Calculated properties

Crystal  Space group  System  Theory  Remark  Result
bare InP(110)  -  reaction ZnEt2 → ZnEt* + Et* (dissociative adsorption), 1.47 nm² cell  ωB97M-V//r2SCAN+rVV10  not checked against measurements  adsorption energy before reaction (negative if bound) -1.16 eV; reaction energy (from the separated reactants to the product) -1.49 eV; reaction energy (from the separated reactants to the product, at the best site found) -1.58 eV
Ge(110), with one H on each top Ge atom, after adsorbing 2.9 HCl per nm²  -  removal of one surface atom as GeCl2(g), 1.36 nm² cell  rev-vdW-DF2//r2SCAN+rVV10  not checked against measurements; a rebuilt layer, which a real surface needn't reach; an upper bound  removal energy (at the easiest site found, with any ligands taken from the surface) 0.83 eV
hydroxylated monoclinic HfO2(-111) slab carrying 2.3 bridging and 2.3 terminal OH groups per square nanometer  -  band of the bend of OH bonded to Hf (one mode per cell) at the reacting site before the step O-H* + Si(nPr)Cl3 → O-Si(nPr)Cl2* + HCl, cell area 1.3 nm²  r2SCAN+rVV10  such values missed their lab check in r2SCAN+rVV10  harmonic wavenumber 693 cm-1
bare Si(100), with buckled dimers (p(2×2))  -  Mo atom (in ClMoO2; bonded to 2 O and Cl, and to Si of the surface) of reacted MoO2Cl2 (split into ClMoO2 (on Si) and Cl (on Si)), coverage 0.85 per nm²  r2SCAN on r2SCAN+rVV10 geometries  other products may be lower; less sure, as electrons probably drifted into a level that the hole pulls down  Bader charge of Mo (with the core hole, counting its charge) 1.29 e; local spin moment of Mo (with the core hole) 1.37 μB; adsorbate's gain of Bader electrons with the core hole (which overstates the charge transfer) 0.81
pyridine molecule adsorbed on bare Ni(100)  -  1.04 intact molecules per nm²  r2SCAN+rVV10  -  deformation energy of the surface 0.22 eV; deformation energy of the adsorbate 0.83 eV; interaction energy of the deformed adsorbate and surface -3.73 eV; nonlocal dispersion term of the adsorption energy -0.61 eV
cubic Y2O3  -  vacancy–Ge defect pair (VY–GeY), charge -1, spin 1/2, on the Y site with 6 O at a mean 2.28 Å and the Y site with 6 O at a mean 2.28 Å, about C1 symmetry, nucleus: O with 1 Ge at 1.81 Å and 3 Y at 2.49 to 2.67 Å, 2.68 Å from the atom with the most spin  r2SCAN on HSE06 geometries  this charge is never the stable one; in a test radical the isotropic part was over 25% off the all-electron value  isotropic ¹⁷O hyperfine coupling a -14.8 MHz; axial ¹⁷O hyperfine coupling b (A∥ = a + 2b) -13.3 MHz
HfB2  P6/mmm  dissolved Ir, rich limits set by the pure elements or spontaneous vacancies, ignoring other compounds  r²SCAN  this method missed its lab check; may not be converged with the cell's size; this route is in doubt  equilibrium activation energy of diffusion by Hf vacancies, from its most stable site (Hf-rich) 11.56 eV; equilibrium activation energy of diffusion by Hf vacancies, from its most stable site (B-rich) 5.89 eV
amorphous Ga-Zn oxide (Ga:Zn = 1:5)  -  Zn atom (bonded to 4 O at 1.94 to 2.04 Å) (the lower in coupling of 2 such), defect-free, quenched sample 6  r2SCAN with semicore states  such values missed their lab check; a learned potential made the glass  quadrupole coupling C_Q of ⁶⁷Zn -14.4 MHz
amorphous In-Ga-Zn oxide (In:Ga:Zn = 5:1:6)  -  O atom (bonded to 2 In and 1 Ga; 2.84 Å from the defect) at an O vacancy holding one H (charge +1; as H on metal; the missing O was bonded to 2 In and 2 Zn; nearest metals Zn at 2.0 Å, In at 2.1 Å, In at 2.1 Å, Ga at 3.7 Å and Ga at 3.7 Å)  r²SCAN  not checked against measurements; a learned potential made the glass; includes a lasting rearrangement of the glass; without the cell's charged background, about 0.2 eV higher per unit of positive charge; with the core hole its sign may differ  initial-state O 1s binding-energy shift (relative to its element's mean in the defect-free film) 0.48 eV; initial-state O 1s binding-energy shift (relative to the same atom without the defect) 0.19 eV
N diffusion along the coincidence interface of Ru(0001) with O-terminated α-quartz SiO2(0001)  -  matched at 13:4 surface cells, rotated by 13.9°, SiO2 strained by -0.9% and -0.9%  RPBE  the same calculation in r2SCAN missed its lab check; an idealized interface; some host atoms leave their sites in the lowest form  migration barrier of the interstitial N (along [2-1-10]) 2.04 eV; migration barrier of the interstitial N (along [01-10]) 2.04 eV
amorphous In-Ga oxide (In:Ga = 3:1)  -  Ga atom (bonded to 4 O; to 6 O without the defect; 2.04 Å from the defect) at an O vacancy (charge +2; the missing O was bonded to 2 In and 1 Ga; nearest metals Ga at 2.0 Å, In at 2.5 Å, In at 3.0 Å, In at 3.2 Å and Ga at 3.4 Å)  LAK on r2SCAN geometries  such values missed their lab check; a learned potential made the glass; includes a lasting rearrangement of the glass; the sign means little, as η is near 1  quadrupole coupling C_Q of ⁷¹Ga -18.8 MHz
orthorhombic PtSi  #62  oxygen displaced off-center from the silicon lattice site  LAK + defect scattering theory  not checked against measurements; the crystal distorts easily, so it may depend on the cell; may depend on the cell's size; only metastable, as the same atoms are lower as a pair  residual resistivity in the dilute limit (averaged over directions) 50.6 μΩ cm per at.%
Pt monomer on a pseudomorphic Ru monolayer supported on Pt(111)  -  -  RPBE  the same calculation in r2SCAN+rVV10 missed its lab check on metal adatoms; the added element's arrangement is assumed  adsorption energy from the free atom (negative if bound) -5.384 eV
cubic Rh  #225  randomly distributed substitutional Ge on Rh sites, c = 2.9/100 per lattice site  GGA-PBEsol  -  density 12.6 g/cm³; volume change from the perfect crystal with as many sites (uncertain by 0.5 points or more) 0.2 %
the gas-phase protolysis Ti(CH3)2Cp2 + HCl → Ti(CH3)2CpCl + CpH  -  -  ωB97X-D3(BJ)  -  activation entropy at 298 K and 1 bar (from separated reactants, singlet path) -137.6 J/(mol K); zero-point contribution to the activation enthalpy (from separated reactants, singlet path) 4.7 kJ/mol
cubic C  #227  N–B defect pair (NC–BC), charge -1, spin 1/2, about Cs symmetry, nucleus: B with 1 N at 1.52 Å and 3 C at 1.57 to 1.59 Å, part of the defect, 2.73 Å from the atom with the most spin  r2SCAN on HSE06 geometries  -  quadrupole coupling eQVzz/h of ¹¹B 1.10 MHz; net spin on the atom (in its Voronoi cell) -0.001 electrons
hydrogen interstitial (H_i) in a-In-Sn-Zn-O with In:Sn:Zn = 4:1:1  -  sample mean  HSE06 (relaxed in HSE06) + transition-state theory with r2SCAN prefactors  a learned potential made the glass; the activation energy is too high, to judge by measurements on In-Ga-Zn oxides  activation energy of the defect's diffusivity (charge +1, 100 to 400 °C) 1.22 eV
bare GaN(10-10)  -  ordered monolayer of the amine C10H6F17N (R-NH2 → RNH2*, R = 1H,1H,2H,2H-perfluorodecyl), 3.04 molecules per nm², 1 per cell  rev-vdW-DF2  protons moved, so the layer isn't quite the equation's product  number of gauche bonds in the tails 1 per cell; mean number of bonds to the surface 1 per molecule; bond length from the molecule's N to the surface's Ga 1.89 Å
bare (001) surface of β-Mo2N  -  etch step *Mo + *NH2 + HF(g) → *Mo-F + NH3(g) (HF turning NH2 into NH3; once the site has reacted with 2 HF), 1.44 nm² surface cell  RPBE//r2SCAN+rVV10  not checked against measurements; a barrierless path may exist; a higher saddle may lie on the way; its electronic state is in doubt; r2SCAN+rVV10's magnetism here may be an artefact; the surface is metastable, as it has a lower form  activation barrier (from the adsorbed state) 0.37 eV; transition-state energy (relative to the separated reactants) 0.04 eV; reverse barrier (from the adsorbed products) 1.06 eV
a-SiO2 with 4.1 F atoms/nm²  -  etch step (*O)2SiF2 + HF(g) + H2O(g) → (*O)SiF3 + *OH + H2O(g) (HF breaking the Si-O back bond, with H2O as the proton's relay; once the site has reacted with 1 HF), cleavage of the 1.60 Å bond of the Si initially coordinated by F at 1.56 and 1.57 Å and O at 1.60 and 1.60 Å, cell area 1.45 nm²  HSE06-D3(BJ)//r2SCAN+rVV10  r2SCAN+rVV10 missed its lab check on barriers; a barrierless path may exist; a higher saddle may lie on the way; one patch of a glass that a learned potential made; one site of one small amorphous model; the saddle covers only a later part of the step; the saddle covers only part of the step; the surface is metastable, as it has a lower form  reverse barrier (from the adsorbed products) 0.49 eV
β-Ga2O3  #12  Ga-site Nb (NbGa), on Ga bonded to 6 O at 2.00 Å on average, magnetization 0 μB per cell at charge +2 and 1 μB per cell at charge +1  HSE  -  mass-weighted displacement ΔQ between the charge states (+2/+1) 1.88 amu^½ Å; largest displacement of an atom between the charge states (+2/+1) 0.12 Å
tetragonal MoSi2  #139  S at a vacancy trap on the Si sublattice, 5 Mo and 9 Si around S, counting Si vacancy formation relative to pure Si, S supplied by H2S with loss of H2  RPBE on rescaled r2SCAN geometries  not checked against measurements; vacancy energies converge slowly with the cell's size in this crystal  solution energy (without zero-point energy) 2.03 eV; solution energy (with zero-point energy from r2SCAN) 1.95 eV
non-crystalline MgSiO3  -  reaction Si-O + H2 → Si-H + H-O of one molecule with one Si-O bond, at one 1.65 Å bond picked for a low transition state, with the attacked Si bonded to 4 O, and the leaving O to 1 Si and 2 Mg at angles of 93° and 113° to the bond, with the molecule beside it, before it reacts  r2SCAN+rVV10  a learned potential made the glass  distance from the attacked Si to the leaving O 1.65 Å; distance from the attacked Si to the molecule's attacking H 2.95 Å; distance from the molecule's attacking H to the transferred H 0.75 Å; distance from the leaving O to the transferred H 2.74 Å
cation-deficient wurtzite AlN with 2.08% of cation sites vacant to compensate Si on 6.25% of cation sites  -  (0001) film, in-plane biaxial strain +2%, a single quasi-random Al44Si3N48 configuration, best (lowest) unconstrained path found for reversing P in 48 f.u.  HSE06 on r2SCAN+rVV10 geometries  not checked against measurements  switching barrier 63.8 meV per formula unit